First-principles data

With r²SCAN, we obtain for Ba2SH2 (space group P-3m1) a lattice constant a of 4.511 Å, a lattice constant c of 7.343 Å, a density of 3.962 g/cm³, a mean distance to the nearest neighbour of 2.811 Å and a mean distance from Ba to its 4 nearest neighbours of 2.755 Å.
Calculations on Si substituting for Ga (site 1 of 3) in In3Ga3Al2Sb8 (space group Cm) (1 in 9) with r²SCAN yield a lattice constant a of 7.745 Å, a lattice constant b of 4.467 Å, a lattice constant c of 29.19 Å, a mean distance from the doped site to its 4 nearest neighbours of 2.674 Å and a change in volume per atom of 0.373 %.
With r²SCAN, we obtain for ScPt2Zn (space group P6_3/mmc) a lattice constant a of 4.269 Å, a lattice constant c of 8.596 Å, a density of 12.25 g/cm³, a mean distance to the nearest neighbour of 2.643 Å and a shortest distance between two atoms of 2.583 Å.
With r²SCAN, we obtain for the point defect P_N in Hf6NO (space group P-31c) (1 in 4) a lattice constant a of 5.589 Å, a lattice constant c of 10.49 Å, a mean distance from the doped site to its 6 nearest neighbours of 2.458 Å and a change in volume per atom of 2.926 %.
Calculations on the point defect Ti_Sc in a sheet of ScI3 (1 in 8) with HSE06 yield a lattice constant a of 7.290 Å, a height between the outermost atoms of 3.351 Å, a mean distance from the doped site to its 6 nearest neighbours of 2.820 Å and a change in area per atom of -0.459 %.
Calculations on PrAlO3 (space group Pm-3m) with PBEsol yield a lattice constant a of 3.730 Å, a density of 6.908 g/cm³, a mean distance to the nearest neighbour of 2.020 Å and a mean distance from Al to its 6 nearest neighbours of 1.865 Å.
Calculations on the point defect Al_Ga (next to 6 Ga, 6 Pd and 1 Pt) in PtPd3Ga4 (space group R3) (1 in 16) with r²SCAN yield a lattice constant a of 6.953 Å, a lattice constant c of 8.456 Å, a mean distance from the doped site to its 13 nearest neighbours of 2.805 Å and a change in volume per atom of -0.164 %.
With r²SCAN, we obtain for the point defect Pt_Ta in TaAs (space group I4_1md) (1 in 18) a lattice constant a of 3.444 Å, a lattice constant c of 11.73 Å, a mean distance from the doped site to its 6 nearest neighbours of 2.673 Å and a change in volume per atom of 0.216 %.
With r²SCAN, we obtain for Cl substituting for O (site 3 of 6) in Mg3InAlO6 (space group R3m) (1 in 18) a lattice constant a of 3.365 Å, a lattice constant c of 40.88 Å, a mean distance from the doped site to its 3 nearest neighbours of 2.278 Å and a change in volume per atom of 6.560 %.
Calculations on In2Ga3Sb5 (space group F222) with r²SCAN yield a lattice constant a of 3.158 Å, a lattice constant b of 7.944 Å and a lattice constant c of 40.05 Å.
Calculations on P substituting for O (next to 3 Ga and 1 Ni) in NiGa2O4 (space group Imma) (1 in 16) with r²SCAN (remark: not the ground state) yield a lattice constant a of 5.923 Å, a lattice constant b of 5.966 Å, a lattice constant c of 8.359 Å, a mean distance from the doped site to its 4 nearest neighbours of 2.209 Å and a change in volume per atom of 4.859 %.
Calculations on Ga2Al6N7P (space group P3m1) with r²SCAN yield a lattice constant a of 3.195 Å and a lattice constant c of 20.91 Å.
Calculations on the point defect Hf_V in scheelite-type ScVO4 (space group I4_1/a) (1 in 10) with r²SCAN yield a lattice constant a of 4.884 Å, a lattice constant c of 10.60 Å, a mean distance from the doped site to its 4 nearest neighbours of 1.993 Å and a change in volume per atom of 1.154 %.
Calculations on Bi substituting for Se (site 3 of 4) in TaMo3Se8 (space group P-6m2) (3.12% Bi) with r²SCAN+D3(BJ) yield a lattice constant a of 3.345 Å, a lattice constant c of 26.04 Å, a mean distance from the doped site to its 3 nearest neighbours of 2.878 Å and a change in volume per atom of 0.708 %.
Calculations on Au substituting for Ni (next to 3 Fe and 9 Ni) in FeNi4 (space group R-3m) (1 in 28) with r²SCAN yield a lattice constant a of 2.493 Å, a lattice constant c of 30.65 Å, a mean distance from the doped site to its 12 nearest neighbours of 2.567 Å and a change in volume per atom of 2.046 %.
With r²SCAN+D3(BJ), we obtain for the point defect Cu_Au in AuF2 (space group Cmce) (1 in 8) a lattice constant a of 5.775 Å, a lattice constant b of 6.066 Å, a lattice constant c of 5.026 Å, a mean distance from the doped site to its 4 nearest neighbours of 1.910 Å and a change in volume per atom of -3.425 %.